DFT results

Compound & Symmetry & System & Method & Volume per atom [Å³ per atom] \\
\hline
Hf2 Se3 Ta1 Te3 & No. 156 & - & optB88-vdW & 28 \\
Cl1 F3 H2 Na2 & No. 6 & +1.5% biaxial strain in the (001) plane & DFT-PBEsol & 15 \\